Q: What does r2SCAN with HSE06 band edges give for chlorine incorporated on the nitrogen sublattice (ClN) in Si2ON2 (disilicon dinitride oxide) (space group Cmc21)?
A: The unpaired-electron count n_unp at a net charge of +2 is 0.00, the unpaired-electron count n_unp at a net charge of 0 is 0.00, the unpaired-electron count n_unp at a net charge of -1 is 1 and the unpaired-electron count n_unp at a net charge of -2 is 0.00.